| Formula | System | Method | Remark | BE(Ir 4f7/2) relative to the Fermi edge with single-line experimental calibration [eV] | Ir 4f7/2 binding energy shift relative to the substrate peak [eV] |
|---|---|---|---|---|---|
| clean Ir(111) | surface Ir atom (bonded to 9 Ir, and to C and W of the adsorbate; 0.2 Å above the adsorbate-free surface's top heavy atom; one of 2 alike) beside the adsorbed product of the step W(CO)6 → W(CO)5* + CO*, areal coverage of 0.98 per square nanometer | RPBE ΔSCF on r²SCAN+rVV10 geometries | its lab check passed, but had no case like this; the product may have lower forms | 60.61 | -0.20 |